crystal  space group  theory  result
Cs₂Mo₃O₉(TeO₃)  P6₃  r2SCAN  upper-bound estimate of the polarization reversal barrier E_b 87.0 meV atom⁻¹; upper limit on the depth of the polar energy well 87.0 meV atom⁻¹; upper limit of the intrinsic coercive field 23.9 MV/cm
silver chromium disulfide (AgCrS₂)  R3m  r2SCAN  upper-bound estimate of the polarization reversal barrier E_b 51.2 meV atom⁻¹
AgAsO₂  C2  r2SCAN  upper-bound estimate of the polarization reversal barrier E_b 58.9 meV atom⁻¹; upper limit on the depth of the polar energy well 58.9 meV atom⁻¹; upper limit of the intrinsic coercive field 22.2 MV/cm
Zn2VIO7  Pc  r2SCAN  upper-bound estimate of the polarization reversal barrier E_b 284 meV atom⁻¹; upper limit on the depth of the polar energy well 284 meV atom⁻¹; upper limit of the intrinsic coercive field 85.4 MV/cm; energy of the nonpolar reference structure relative to the polar phase 284 meV atom⁻¹